Calculated properties

With DFT-LDA, we obtain for ZrPdNiSn (1 1 0) (F-43m) (6.8 Å film) a N(E) within ~0.2 eV of EF of 0.848 states/eV per atom. Calculations on MgSc4AgZn2 (R-3m) with r2SCAN meta-GGA yield a N(E) within ~0.2 eV of EF of 0.722 states/eV per atom. With r²SCAN+D3(BJ)-ATM, we obtain for the (010) surface of TiSnSb (Fddd) (12.1 Å film) a N(E) within ~0.2 eV of EF of 0.598 states/eV per atom. With DFT (PBEsol), we obtain for In2Sn (1 0 0) (C2/m) (10.0 Å film) (remark: doubtful) a N(E) within ~0.2 eV of EF of 0.466 states/eV per atom. With DFT-LDA, we obtain for a (0001) thin film of Mg6Ir2Rh (about 8 Å thick (on the ordered crystal's own axes)) a N(E) within ~0.2 eV of EF of 0.417 states/eV per atom. With DFT-LDA, we obtain for TiTaNi2Si2 (0 1 0) (Amm2) (5.9 Å film) a N(E) within ~0.2 eV of EF of 0.966 states/eV per atom. With r²SCAN+rVV10, we obtain for TaSiTe (P4/nmm) a N(E) within ~0.2 eV of EF of 0.392 states/eV per atom. With DFT-LDA, we obtain for an ultrathin sheet of TaMoS4 (Pmma) (2 layers) a N(E) within ~0.2 eV of EF of 0.474 states/eV per atom.